First-principles data

[r²SCAN+U] BaLaCoRuO6 (No. 4): V/N = 12.7 A^3/atom
[r2SCAN meta-GGA] La3InO6 (P21/c): V/N = 15.6 A^3/atom